α-cristobalite SiO2(101) with 4.9 single silanols per nm², band of the O-H stretch of weakly hydrogen-bonded OH bonded to Si (the higher in wavenumber of 2 such; 2 modes per cell) at the reacting site before the step O-HfCl3* + N2H4 → O-HfCl2(NHNH2)* + HCl (earlier: HfCl4 binds at O-H and loses Cl as HCl), 1.6 nm² cell
functional: r2SCAN+rVV10
remark: such values missed their lab check in r2SCAN+rVV10; rough for a hydrogen-bonded group
Morse-corrected vibrational frequency: 3589 cm-1

amorphous oxide with a metal composition of In:Ga:Zn = 5:1:3, O atom (bonded to 2 In and 1 Ga; to 2 In, 1 Ga and 1 Zn without the defect; 2.51 Å from the defect) at an O vacancy (charge +2; the missing O was bonded to 1 Ga and 2 Zn; nearest metals Zn at 2.4 Å, Ga at 2.5 Å, Zn at 2.7 Å, Zn at 3.0 Å and Zn at 3.4 Å)
functional: DFT (r2SCAN)
remark: not checked against measurements; a learned potential made the glass; includes a lasting rearrangement of the glass; without the cell's charged background, about 0.2 eV higher per unit of positive charge; with the core hole its sign may differ
O 1s BE shift (initial state only) vs. mean O BE of the defect-free film: 0.14 eV
O 1s binding energy shift in the initial-state approximation, relative to the same atom without the defect: 0.06 eV